Simulation summary

optB88-vdW//r2SCAN+rVV10 gives the reaction Ge-H* + Ru(tmm)(CO)3 → Ge-Ru(CO)3(tmm·H)* (Ru(tmm)(CO)3 = tricarbonyl(trimethylenemethane)ruthenium) at a full inhibitor layer of (dimethylamino)trimethylsilane (bound by SiMe3(NMe2) + H* → SiC3H9* + C2H7N; 3.3 per nm²), less one molecule per cell, on Si0.5Ge0.5(100) surface in which each Si–Ge dimer has OH on Si and H on Ge, with the OH alternating between the two sides of the row (1.22 nm² cell) (remark: not checked against measurements; one random arrangement of the alloy) a reaction energy before product desorption, relative to the separated reactants of 0.68 eV.
r2SCAN+rVV10 gives the reaction C2H5* + H2O → C2H6O + H* at a full inhibitor layer of iodoethane (bound by EtI → C2H5* + I*; 1.7 per nm²) on amorphous HfO2 film surface with an areal OH density of 6.7/nm² (1.19 nm² cell) (remark: this method missed its lab check on layers' densities and losses; one patch of a glass that a learned potential made; other bonds change too) a reaction energy between isolated reactants and isolated products of 0.22 eV and an E_des of the gaseous product of 1.08 eV.
ωB97M-V//r2SCAN+rVV10 predicts that the reaction RuCpEt(CO)2 → Ru(C5H5)Et(CO)* + CO (RuCpEt(CO)2 = dicarbonyl(cyclopentadienyl)(ethyl)ruthenium) at a full inhibitor layer of bis(dimethylamino)dimethylsilane (bound by SiMe2(NMe2)2 + H* → SiC4H12N* + C2H7N; 2.1 per nm²) on amorphous SiO2 film surface with an areal OH density of 4.1/nm² (1.45 nm² cell) (remark: not checked against measurements; one patch of a glass that a learned potential made; the slab has a lower form) has a reaction energy before product desorption, relative to the separated reactants of 1.36 eV and a reaction energy between isolated reactants and isolated products of 1.51 eV.
ωB97M-V//r2SCAN+rVV10 gives the reaction C11H19O2* + H2 → Hthd + H* at a full inhibitor layer of 2,2,6,6-tetramethyl-3,5-heptanedione (enol) (bound by Hthd + OH* → C11H19O2* + H2O; 1.8 per nm²) on amorphous Al2O3 film surface with an areal OH density of 7.2/nm² (1.11 nm² cell) (remark: r2SCAN+rVV10 missed its lab check on layers' densities and losses; one patch of a glass that a learned potential made; the slab has a lower form) a reaction energy before product desorption, relative to the separated reactants of 1.84 eV, a reaction energy between isolated reactants and isolated products of 2.69 eV and an E_des of the gaseous product of 0.85 eV.
optB88-vdW//r2SCAN+rVV10 predicts that the reaction HfCl4 → HfCl3* + Cl* at a full inhibitor layer of butanethiol (bound by BuSH → C4H9S* + ½ H2; 6.1 per nm²), less one molecule per cell, on bare W(110) (1.48 nm² cell) (remark: not checked against measurements; the inhibitors move aside, over an unknown barrier; the reference layer relaxed to a lower form) has a reaction energy before product desorption, relative to the separated reactants of -0.72 eV.
r2SCAN+rVV10 predicts that the reaction Mo(PhEt)2 → Mo(PhEt)* + PhEt* (Mo(PhEt)2 = bis(ethylbenzene)molybdenum) on Cu(111) (clean surface) (1.48 nm² cell) (remark: not checked against measurements; a structure isn't fully relaxed) has a reaction energy before product desorption, relative to the separated reactants of -1.61 eV.
rev-vdW-DF2//r2SCAN+rVV10 predicts that the reaction Hf(NEtMe)4 → Hf(NEtMe)3* + NEtMe* (Hf(NEtMe)4 = tetrakis(ethylmethylamido)hafnium) on Ru(0001), with a full layer of H in fcc hollows (1.01 nm² cell) (remark: not checked against measurements) has an E(adsorbed products) − E(separated reactants), with the surface annealed of -0.44 eV.
r2SCAN+rVV10 gives the reaction hexyne → C6H9* + H* (by C-H scission; hexyne = 3-hexyne) on model Ru native oxide: disordered RuO2 overlayer on Ru(0001), 3.8 OH per nm² (1.57 nm² cell) (remark: not checked against measurements; one patch of a glass that a learned potential made) a reaction energy before product desorption, relative to the separated reactants of -1.02 eV.
rev-vdW-DF2//r2SCAN+rVV10 gives the reaction N-H* + MoO2Cl2 → N-MoOCl2(OH)* on θ-TaN(0001), with a full layer of NH in the places of the next N (0.89 nm² cell) (remark: not checked against measurements; a structure isn't fully relaxed; its electronic state is in doubt) an E(adsorbed products) − E(separated reactants), with the surface annealed of -1.15 eV.
rev-vdW-DF2//r2SCAN+rVV10 predicts that the reaction O-[C3H9Si]* + Hf(NMe2)4 → O-Hf(NMe2)3* + [C3H9Si]NMe2 (Hf(NMe2)4 = tetrakis(dimethylamido)hafnium) at a full inhibitor layer of (dimethylamino)trimethylsilane (bound by SiMe3(NMe2) + H* → SiC3H9* + C2H7N; 2.5 per nm²) on amorphous Si2N2O surface model with NH2, OH and NH groups at respective areal densities of 1.7, 3.4 and 3.4 nm⁻² (1.18 nm² cell) (remark: not checked against measurements; its edge-sharing tetrahedra may be unusually reactive; one patch of a glass that a learned potential made; the slab has a lower form) has a reaction energy before product desorption, relative to the separated reactants of 1.64 eV and a reaction energy between isolated reactants and isolated products of -0.18 eV.
rev-vdW-DF2//r2SCAN+rVV10 predicts that the reaction [C2H6N]* + Ru(cymene)(chd) → [C2H6N]Ru(cymene)* + chd (Ru(cymene)(chd) = (1,3-cyclohexadiene)(p-cymene)ruthenium) at a full inhibitor layer of bis(dimethylamino)dimethylsilane (bound by SiMe2(NMe2)2 → SiC4H12N* + C2H6N*; 1.1 per nm²) on TiN (100), bare (1.78 nm² cell) (remark: not checked against measurements; a spectator ligand has slipped on or left its metal) has a reaction energy between isolated reactants and isolated products of 1.23 eV.
HSE06-D3(BJ)//r2SCAN+rVV10 gives the reaction O-H* + Hf(MeCp)2Me(OMe) → O-Hf(MeCp)2Me* + MeOH (Hf(MeCp)2Me(OMe) = methoxo(methyl)bis(methylcyclopentadienyl)hafnium) on 4H-SiC(0001), with one OH on each top Si atom (0.98 nm² cell) (remark: not checked against measurements; on the hexagonally stacked one of this polytype's two terraces; the gaseous product is hardly bound there) a reaction energy before product desorption, relative to the separated reactants of 0.73 eV.
rev-vdW-DF2//r2SCAN+rVV10 predicts that the reaction [C2H5O]* + Hf(NMe2)4 → NMe2* + [C2H5O]Hf(NMe2)3 (Hf(NMe2)4 = tetrakis(dimethylamido)hafnium) at a full inhibitor layer of ethanol (bound by EtOH + OH* → C2H5O* + H2O; 5.7 per nm²), less one molecule per cell, on wurtzite CoO(0001) with 5.7 bridging OH per nm² (a model of cobalt's native oxide) (1.40 nm² cell) (remark: not checked against measurements; in the adsorbed product the ligand only bridges to the surface; other bonds change too; this method nearly closes the oxide's gap) has a reaction energy before product desorption, relative to the separated reactants of 0.08 eV.
rev-vdW-DF2//r2SCAN+rVV10 predicts that the reaction Ru(tmm)(CO)3 → Ru(tmm)(CO)2* + CO (Ru(tmm)(CO)3 = tricarbonyl(trimethylenemethane)ruthenium) at a full inhibitor layer of phenol (bound by phenol → C6H5O* + H*; 1.7 per nm²) on non-crystalline Si3N4 with 4.3 surface NH2 and 4.3 surface NH per square nanometer (1.16 nm² cell) (remark: not checked against measurements; its edge-sharing tetrahedra may be unusually reactive; one patch of a glass that a learned potential made; the slab has a lower form) has a reaction energy before product desorption, relative to the separated reactants of 0.48 eV and a reaction energy between isolated reactants and isolated products of 0.57 eV.
rev-vdW-DF2//r2SCAN+rVV10 predicts that the reaction O-H* + Ru(cymene)(chd) → O-Ru(cymene)(chd·H)* (Ru(cymene)(chd) = (1,3-cyclohexadiene)(p-cymene)ruthenium) on hydroxylated m-ZrO2(-111) with 4.5 bridging OH/nm² (1.33 nm² cell) (remark: not checked against measurements) has a reaction energy before product desorption, relative to the separated reactants of 0.02 eV.
optB88-vdW//r2SCAN+rVV10 predicts that the reaction C5H13O2Si* + H* → C3H8 + C2H6O2Si* at a full inhibitor layer of trimethoxy(propyl)silane (bound by Si(nPr)(OMe)3 + H* → SiC5H13O2* + CH4O; 2.0 per nm²) on model native oxide of W: a-WO3, 4.1 OH nm⁻² (1.46 nm² cell) (remark: r2SCAN+rVV10 missed its lab check on layers' densities and losses; one patch of a glass that a learned potential made) has a ΔEr (products adsorbed on the surface) of 1.56 eV.